Computed values

Compound	Space group	Case	Method	Result
KLiCu2Cl4	I222	neutral Li-on-Cu antisite, 32-atom cell, from the pure elements	r²SCAN+D3(BJ)	formation energy -2.63 eV
Ca₄GeS₅	-	(100) thin film, about 9 Å thick (on the ordered crystal's own axes), with Cd for the outermost Ca	DFT-PBEsol	electron affinity 3.88 eV